First-principles data

orthorhombic N2H9InP2O8 in #43
functional: r²SCAN
splitting of the top two valence bands: 0.00 eV

orthorhombic CsPOS2 in #71
functional: r²SCAN+rVV10
splitting of the top two valence bands: 0.04 eV

monoclinic Ag2BaSiSe2S2 in #5
functional: r²SCAN+rVV10
splitting of the top two valence bands: 1.47 eV

monoclinic Zr3Cu2Na2S8 in #12
functional: r²SCAN
splitting of the top two valence bands: 0.27 eV

monoclinic C13H16O3 in #4
functional: r²SCAN+rVV10
splitting of the top two valence bands: 0.00 eV

triclinic AuCsSiH6 in #1
functional: r²SCAN
splitting of the top two valence bands: 0.08 eV

FrLiMgTe2 in I-4m2
functional: r²SCAN+rVV10
splitting of the top two valence bands: 0.00 eV

orthorhombic HfLiRbO3 in #63
functional: r²SCAN
splitting of the top two valence bands: 0.00 eV

monoclinic HoNaK2Cl6 in #14
functional: r²SCAN+rVV10
splitting of the top two valence bands: 0.00 eV

Rb3BaMg2F9 in P-3m1
functional: r²SCAN
splitting of the top two valence bands: 0.00 eV

orthorhombic Ni3Tl2Se4 in #69
functional: r²SCAN
splitting of the top two valence bands: 0.33 eV

monoclinic TaScCa2O6 in #11
functional: r²SCAN
splitting of the top two valence bands: 0.10 eV

monoclinic Mo3Ag2Te3O16 in #5
functional: r²SCAN
splitting of the top two valence bands: 0.04 eV

monoclinic C15H20N2O in #9
functional: r²SCAN+rVV10
splitting of the top two valence bands: 0.00 eV

monoclinic Cs3GeTe3 in #15
functional: r²SCAN+rVV10
splitting of the top two valence bands: 0.00 eV

monoclinic YHoK2Se4 in #10
functional: r²SCAN+rVV10
splitting of the top two valence bands: 0.00 eV

orthorhombic Sr5Ge2P6 in #55
functional: r²SCAN+rVV10
splitting of the top two valence bands: 0.00 eV

trigonal GeSb4Te6S in #164
functional: r²SCAN+rVV10
splitting of the top two valence bands: 0.35 eV

orthorhombic C3H3Cu3I3N3 in #62
functional: r²SCAN+rVV10
splitting of the top two valence bands: 0.00 eV

monoclinic LiSi2BO6 in #4
functional: r²SCAN
splitting of the top two valence bands: 0.00 eV

monoclinic SnAg2BaSe2S2 in #5
functional: r²SCAN+rVV10
splitting of the top two valence bands: 1.68 eV

triclinic C22H20N2O18U2 in #2
functional: r²SCAN+rVV10
splitting of the top two valence bands: 0.06 eV

Pb4IF7 in Cmcm
functional: r²SCAN
splitting of the top two valence bands: 0.00 eV

HoHO in F-43m
functional: r²SCAN
splitting of the top two valence bands: 2.35 eV